Computed values

TlPu3F10 [C2/m]; r2SCAN; energy above hull 58 meV/atom; cohesive energy 5.28 eV/atom; density 8.38 g/cm³; formation energy with spin-orbit coupling -3.768 eV/atom
ZrNiIn [P-62m]; r2SCAN; electrons per atom (filled shells, In 5p) 2.5; band centre from the Fermi level (filled shells, In 5p) -2.94 eV